## amorphous Al$_{2}$O$_{3}$ with 7.2 OH groups/nm², N atom (in a molecule with no bond to the surface; bonded to H and 2 C; donating an H bond to O) of intact adsorbed pyrrole, θ = 0.90 nm⁻²
PBEsol ΔSCF on r²SCAN+rVV10 geometries results
remark: not checked against measurements; one small patch, and a learned potential made the glass; the surface is metastable, as it has a lower form; a bond of the surface opens
core-level N 1s binding-energy shift (relative to N bonded to H and 2 C in gaseous pyrrole): -1.44 eV

## α-cristobalite SiO$_{2}$(101) with 4.9 Q³ silanols/nm², N atom (in C9H27N3Sn; bonded to H, 2 C and Sn; donating an H bond to O) of reacted Sn(iPr)(NMe2)3 (turned into C9H27N3Sn (with H2 from the slab, on O)), θ = 0.61 nm⁻²
HSE06 ΔSCF on r²SCAN+rVV10 geometries results
remark: not checked against measurements; other products may be lower
core-level N 1s binding-energy shift (relative to N bonded to 2 C and Sn in gaseous Sn(iPr)(NMe2)3): 2.66 eV

## Ru(0001), with a full layer of H in fcc hollows, N atom (in C2H7N, which has no bond to the surface; bonded to H and 2 C) of reacted Sn(NMe2)4 (split into C6H18N3Sn (on Ru) and C2H7N (with H from the slab, with no bond to the surface)), coverage 0.99 per nm²
r²SCAN ΔSCF on r²SCAN+rVV10 geometries results
remark: not checked against measurements; other products may be lower; a charge-transfer final state, so the main line may lie higher
vacuum-referenced N 1s binding-energy shift (using the adsorbate-free surface work function) relative to N bonded to 2 C and Sn in gaseous Sn(NMe2)4: 0.36 eV
final-state (screening) part of the N 1s shift (relative to N bonded to 2 C and Sn in gaseous Sn(NMe2)4, after adding the adsorbate-free surface's work function): -1.30 eV

## Si$_{3}$N$_{4}$/Al$_{0.25}$Ga$_{0.75}$N structure with polar interfaces, N atom (bonded to 2 Si at 1.64 to 1.65 Å with an angle of 151°; 3.8 Å from the defect's centre; 1.7 Å into the amorphous Si3N4 from the interface at the N face (000-1) of Al0.25Ga0.75N) at an N vacancy (charge -1; 1.4 Å into the amorphous Si3N4 from the interface at the N face (000-1) of Al0.25Ga0.75N) in a stack
r²SCAN ΔSCF on HSE06 geometries results
remark: atoms' shifts narrowly missed their lab check; one small model of the interface; includes this model's interface dipole
N 1s core-level shift (CLS) from the mean binding energy inside the Al$_{0.25}$Ga$_{0.75}$N in the absence of the defect: -1.97 eV